ordered CsYS1.5Te0.5 [P3m1], under biaxial strain of -4.5% in the (0001) plane, other dimensions fixed | TASK | calculated smallest direct gap: 2.499 eV
CdPb2S3 [Immm] | AM05 | calculated smallest direct gap: 1.202 eV
CdGaSbS [R3m], -2.4% biaxial strain in the (11-20) plane | HSE03 | calculated smallest direct gap: 0.703 eV
BiScSb2Se2Te4 [Pm], +1.5% biaxial strain parallel to (010) | DD-RSH-CAM | calculated smallest direct gap: 1.160 eV